Simulation summary

TiSi8N12 (Pm, #6) was studied in the study of doping limits (r2SCAN, against HSE06's band edges), where its p-type pinning energy relative to the VBM equals 0.04 eV.

NaGeB3 (R-3m, #166) was studied in DD-r2SCANH with spin-orbit coupling, where its DD-r2SCANH minimum direct gap minus fundamental gap equals 0.26 eV.

Within DFT-r2SCAN, the (023) surface of Zr3FeN (Cmcm) is found to have an E_vac − EF of 3.82 eV.

The (11-28) surface of MgSe (P63/mmc) was studied in DFT-r2SCAN, where its specific surface energy equals 0.60 J/m2.

Within DFT-r2SCAN, Sr4AgO6 (P-1) is found to have a volumetric mass density of 5.43 g/cm³, an E_compound − E_competing phases of 52 meV atom⁻¹ and a cohesive energy of 4.68 eV/atom.

V6N7 (P-6m2, #187) was studied in DFT-r2SCAN, where its atomic volume equals 8.5 Å³ per atom.

Within DFT-r2SCAN, Ca6Cu16Al7 (Fm-3m, #225) is found to have a volumetric mass density of 5.09 g/cm³, an E_compound − E_competing phases of 20 meV atom⁻¹, a cohesive energy of 3.69 eV/atom and a N(EF) of 0.41 per eV per atom.

A (001) slab of Ag2Al2SeS3 (C2, #5) was studied in band alignment (HSE06, as a correction to r2SCAN+rVV10) (remark: from the mean of two faces 0.4 eV apart), where its lowest energy barrier for charge injection from rutile-phase TiO2 with the HSE06 hybrid functional equals -1.69 eV, its VBO relative to rutile TiO2 (HSE06, positive for a VBM below that of the rutile) equals -1.69 eV and its HSE06 conduction band offset at the most stable surface relative to rutile TiO2 equals 1.26 eV.

Within DFT-r2SCAN, Pb3Ru3O11 (Pn-3, #201) (remark: the magnetic order is undecided) is found to have a max. atomic moment of 1.25 μB, a saturation magnetization of 0.03 T, an unsigned degree of spin polarisation at EF of 13 % and a magnetic energy difference ΔE = E_other − EFM (lowest-energy other order) of -76 meV per magnetic atom.

Within DFT-HSE06, GeO2 (Ia-3) is found to have a calculated band gap of 4.75 eV. In experiments on GeO2 (rutile, P42/mnm), the band gap is 4.68 eV.

A (520) slab of BaAuSi (P213, #198) was studied in DFT-r2SCAN, where its specific surface energy equals 0.72 J/m2.

Within DFT-HSE06, GaCrS3 (P31c) is found to have a calculated Eg^dir of 2.50 eV.